First-principles data

Calculations on AlCNi2Ru [#123] with PBEsol yield a V/N of 11.1 Å³/atom.